First-principles data

tetragonal Mg$_{2}$GdAu (I4/mmm) | PET-OMat-S (machine-learned potential) | elastic Debye temperature: 204.9 K
orthorhombic Ta$_{5}$WNb$_{6}$ (Immm) | GGA-PBEsol | elastic Debye temperature: 271.4 K
Mg3Y4Co2 (P2/m) | GGA-PBEsol | elastic Debye temperature: 275.5 K
orthorhombic YRu$_{2}$BP (Cmcm) | r²SCAN | elastic Debye temperature: 432.1 K
tetragonal MoNi$_{3}$Cu$_{4}$ (P$\bar{4}$m2) | GGA-PBEsol | elastic Debye temperature: 362.7 K | spin polarisation near the Fermi level: 1.01 %
rhombohedral LaTlSeTe (R3m) | BLYP | elastic Debye temperature: 148.7 K
monoclinic MgAl$_{2}$Se$_{2}$S$_{2}$ (C2) | r²SCAN | elastic Debye temperature: 315.1 K
hexagonal RbTlSc$_{2}$Se$_{4}$ (P$\bar{6}$m2) | r²SCAN | elastic Debye temperature: 246.1 K
monoclinic ordered Hf$_{0.5}$Ti$_{0.5}$GeO$_{4}$ (C2/m) | r²SCAN | elastic Debye temperature: 669.1 K
MoPdPt (Cmmm) | HISS | elastic Debye temperature: 382.8 K
orthorhombic InGa$_{5}$Sb$_{3}$As$_{3}$ (Pmm2) | GGA-PBEsol | elastic Debye temperature: 265.4 K
monoclinic ordered In$_{0.4}$Al$_{0.6}$P$_{0.8}$Sb$_{0.2}$ (Cm) | PET-MAD-S 1.6 (machine-learned potential) | elastic Debye temperature: 350.3 K
Ga3Al4As6Sb (Imm2) | PET-MAD-S 1.6 (machine-learned potential) | elastic Debye temperature: 338.1 K
orthorhombic ScGa$_{3}$Al$_{2}$N$_{6}$ (C222) | r²SCAN | elastic Debye temperature: 649.4 K
tetragonal Mg$_{2}$TiPb (P4/mmm), at the lattice parameters of Mg$_{2}$TiHg | GGA-PBEsol | elastic Debye temperature: 353.7 K
orthorhombic ordered Ge$_{1.5}$Si$_{1.5}$C$_{2}$ (Imm2) | PET-OMat-S (machine-learned potential) | elastic Debye temperature: 637.6 K
orthorhombic Pd$_{2}$ZrPb$_{3}$ (Fmm2) | r²SCAN | elastic Debye temperature: 163.0 K
monoclinic ordered AlP$_{0.4}$As$_{0.4}$Sb$_{0.2}$ (C2) | GFN1-xTB (tight binding) | elastic Debye temperature: 351.0 K
tetragonal MoFeIr$_{2}$ (P4/mmm) | HSE | elastic Debye temperature: 515.3 K
orthorhombic Nb$_{3}$B$_{4}$ (Immm) | GGA-PBEsol | elastic Debye temperature: 818.5 K
monoclinic ordered Sn$_{0.5}$Ge$_{0.5}$ (P2$_{1}$) | DFT-LDA | elastic Debye temperature: 265.6 K
tetragonal CdCrRh$_{2}$ (P4/mmm) | GGA-PBEsol | elastic Debye temperature: 407.3 K
Li2HgGeS3Se (Cm) | GGA-PBEsol | elastic Debye temperature: 226.7 K
SnSi7 (P-4m2) | r²SCAN | elastic Debye temperature: 528.1 K
hexagonal CaMgGe (P$\bar{6}$2m) | SOGGA11 | elastic Debye temperature: 389.6 K
monoclinic MgIn$_{2}$Se$_{2}$Te$_{2}$ (C2) | HSE | elastic Debye temperature: 178.3 K
In3GaN3Sb (Amm2) | r²SCAN | elastic Debye temperature: 292.5 K
CaFeF5 (Immm) | SevenNet-0 (machine-learned potential) | elastic Debye temperature: 430.4 K
orthorhombic B$_{4}$AlP$_{3}$As$_{2}$ (Imm2) | GFN1-xTB (tight binding) | elastic Debye temperature: 677.6 K
Ni3Al (I4/mmm) | HISS (remark: doubtful: it relaxed to a cell whose proportions differ from the given one's by over 8%) | elastic Debye temperature: 436.4 K; vs experiment: Ni3Al (Pm-3m): Debye temperature = 360 K (X-ray diffraction)
Ge4SiC5 (Cm) | MACE-MPA-0 (machine-learned potential) | elastic Debye temperature: 592.4 K
monoclinic ordered Ba$_{0.5}$Sr$_{0.5}$GeSe$_{2}$ (P2/m) | GGA-PBEsol | elastic Debye temperature: 259.5 K